At the SevenNet-l3i5+D3(BJ) (machine-learned potential) level, Mg$_{4}$CdO$_{5}$ (#71) shows a lowest optical phonon at the zone centre (negative if imaginary) of 100.7 cm⁻¹.

At the GGA-PBE level, a sheet of TiSnSSe3 (+2% uniaxial strain along a shortest lattice vector, other dimensions held) shows a lowest optical phonon at the zone centre (negative if imaginary) of 52.79 cm⁻¹.

According to SevenNet-0 (machine-learned potential), wurtzite aluminium arsenide (#186) has a lowest optical phonon at the zone centre (negative if imaginary) of 83.02 cm⁻¹.

At the r2SCAN meta-GGA level, a sheet of In3GaSe3S shows a lowest optical phonon at the zone centre (negative if imaginary) of 44.01 cm⁻¹.

According to GGA-PBEsol, SnGe (#186) has a lowest optical phonon at the zone centre (negative if imaginary) of 36.03 cm⁻¹.

At the MACE-MPA-0+D3(BJ) (machine-learned potential) level, AlGaO$_{3}$ (#8) shows a lowest optical phonon at the zone centre (negative if imaginary) of 121.7 cm⁻¹.

According to r2SCAN meta-GGA, ScIn$_{2}$AlN$_{4}$ (#65) has a lowest optical phonon at the zone centre (negative if imaginary) of 79.22 cm⁻¹.

According to r2SCAN+D3(BJ)-ATM, Li$_{3}$LaBi$_{2}$ (#164) ((0001)-plane biaxial strain: -2%) has a lowest optical phonon at the zone centre (negative if imaginary) of 66.56 cm⁻¹.